DFT results

According to r²SCAN+rVV10, Ti4S3SeTe4 (P3m1) has a formation energy from the elements of -0.98 eV atom⁻¹.
At the rVV10 level, Mn<sub>4</sub>Fe<sub>3</sub>Ni (I4/mmm) (remark: without LO-TO splitting) shows a highest optical phonon frequency at Γ of 290 cm-1.
At the PET-OMat-S (machine-learned potential) level, RbKAgAs (P2<sub>1</sub>/m) shows a cell volume per atom of 32.9 Å³ per atom.
At the r2SCAN level, Ca<sub>4</sub>ZnSe<sub>5</sub> (R-3m) shows a formation energy from the elements of -1.93 eV atom⁻¹.
At the r2SCAN level, Ru<sub>4</sub>Cu<sub>3</sub>Ag<sub>2</sub> (Imm2) (under 8 GPa pressure) shows a cell volume per atom of 13.2 Å³ per atom.
At the PET-OMat-S (machine-learned potential) level, BaMg<sub>2</sub>LaFe (P4/mmm) (ordered, space group Pmmm) shows a total-energy difference E − E(ordered P4/mmm) of 2.103 meV per atom.
At the LDA level, ordered Cs<sub>0.25</sub>Rb<sub>0.25</sub>K<sub>0.5</sub>SrBi (I4mm) (biaxially strained by -1.6% in the (001) plane) shows a theoretical VBM–CBM gap of 0.52 eV.
At the HSE06 level, rutile-type NiF<sub>2</sub> shows a theoretical VBM–CBM gap of 5.99 eV. When it is measured, the band gap is 9.0 eV.
At the r2SCAN level, ordered Hg<sub>0.25</sub>Zn<sub>0.75</sub>Se<sub>0.5</sub>Te<sub>0.5</sub> (Pmm2) shows a theoretical minimum direct band gap of 0.778 eV.
According to mBEEF, CaMgAu<sub>2</sub>Si<sub>2</sub> (P-3m1) (using the CaMgPd<sub>2</sub>Si<sub>2</sub> cell parameters) has a mean density of states in a window of roughly ±0.2 eV centred on E<sub>F</sub> of 0.299 states/eV per atom.
According to SevenNet-0 (machine-learned potential), CePt<sub>2</sub>Al<sub>2</sub> (P4/nmm) has an elastic stiffness c44 of 17.60 GPa, a ν<sub>H</sub> of 0.439, a v<sub>L</sub> (polycrystal) of 3.646 km s⁻¹, a polycrystalline shear wave velocity of 1.203 km s⁻¹ and an elastic Debye temperature θ<sub>D</sub> of 152.7 K.
At the r2SCAN level, ScIn<sub>2</sub>Al<sub>2</sub>Sb<sub>5</sub> (R3m) shows an orientationally averaged effective hole mass (harmonic average) of 0.192 m_0.